Simulation summary

PET-OMat-S (machine-learned potential) predicts that AgPtW in P4/nmm, #129 ((001)-plane biaxial strain: +1.2%) has an E_strain of 4.412 meV per atom and a mean in-plane stress σ∥ (positive = tensile) of 3.513 GPa.
DFT-r2SCAN gives B3P2Sb in P3m1 (+0.5% biaxial strain in the (0001) plane) an E_strain of 0.717 meV per atom and a mean in-plane stress σ∥ (positive = tensile) of 1.779 GPa.
PET-OMat-S (machine-learned potential) gives Ni2Ge in P63/mmc, #194 ((0001)-plane biaxial strain: -1%) an E_strain of 2.944 meV per atom and a mean in-plane stress σ∥ (positive = tensile) of -4.052 GPa.
MACE-MPA-0 (machine-learned potential) predicts that GaScN2 in R-3m, #166 (ε_[11-20] = +2.4%, uniaxial) has an E_strain of 4.276 meV per atom and a uniaxial stress (tension positive) of 5.220 GPa.
DFT (LDA) gives galena (PbS) in Fm-3m (-2% biaxial strain in the (111) plane) an E_strain of 4.929 meV per atom and a mean in-plane stress σ∥ (positive = tensile) of -1.591 GPa.
DFT (LDA) gives RbO2Cl in Cmcm, #63 (+5.4% shear deformation between [001] and [100]) an E_strain of 1.314 meV per atom and a shear stress of 0.433 GPa.
GFN1-xTB (tight binding) predicts that AlB3P2As2 in P3m1, #156 ((0001)-plane biaxial strain: -1%) has an E_strain of 2.711 meV per atom and a mean in-plane stress σ∥ (positive = tensile) of -2.953 GPa.
DFT-r2SCAN predicts that TiHf2N2 in R-3m, #166 (+3.38% shear deformation between [0001] and [1-100]) has an E_strain of 5.927 meV per atom and a shear stress of 4.097 GPa.
DFT-PBEsol gives Zn5S4Te in P3m1, #156 (ε_[1-100] = -1%, uniaxial) an E_strain of 0.569 meV per atom and a uniaxial stress (tension positive) of -0.869 GPa.
PET-MAD-S 1.6 (machine-learned potential) predicts that Al4GaAsSb4 in R3m, #160 (+3% (0001) biaxial strain, out-of-plane dimension fixed) has an E_strain of 18.84 meV per atom and a mean in-plane stress σ∥ (positive = tensile) of 3.368 GPa.
PET-OMat-S (machine-learned potential) predicts that Sc2Te in I4/mmm (-3% biaxial strain in the (001) plane) has an E_strain of 16.09 meV per atom and a mean in-plane stress σ∥ (positive = tensile) of -4.092 GPa.
DFT-r2SCAN gives Cd3LiRbO4 in Cm, #8 (ε_[010] = +0.5%, uniaxial) an E_strain of 0.086 meV per atom and a uniaxial stress (tension positive) of 0.351 GPa.
SG4 gives TaP in I41md (-1.6% uniaxial strain along [110]) an E_strain of 5.489 meV per atom and a uniaxial stress (tension positive) of -7.089 GPa.
SevenNet-l3i5+D3(BJ) (machine-learned potential) gives Mg5CaSe6 in C2/m, #12 ((100)-plane biaxial strain: -1%) an E_strain of 1.575 meV per atom and a mean in-plane stress σ∥ (positive = tensile) of -1.231 GPa.
MS-PBEl predicts that tetragonal WO3 in P4/nmm, #129 ((100)-plane biaxial strain: -3.6%) (remark: doubtful: the cell's symmetry or starting geometry may have kept it from a lower structure) has an E_strain of 57.20 meV per atom and a mean in-plane stress σ∥ (positive = tensile) of -3.429 GPa.
LAK gives TiSi2-type Al2Ru (ε_[010] = +1.5%, uniaxial) an E_strain of 2.879 meV per atom and a uniaxial stress (tension positive) of 4.361 GPa.